DFT results

1. WTiMo2Te8 [Cm], neutral Te vacancy (site 3 of 4), 24-atom cell: optB88-vdW density of states N(E) averaged over approximately E$_F$ ± 0.4 eV 0.561 states/eV per atom
2. Ge$_3$Si (100) [P-4m2], 13.9 Å film with H-terminated surfaces: DFT (r2SCAN) ionization potential (IP) 4.51 eV
3. Ge$_2$SSe [P2$_1$/m]: rVV10 hole eff. mass (directional harmonic avg.) 0.565 m_e
4. LiZn$_3$ (0001) [P6$_3$/mmc], 8.7 Å thick film: DFT-LDA (remark: doubtful: it includes the strain energy of another functional's geometry) surface energy 1.08 J/m²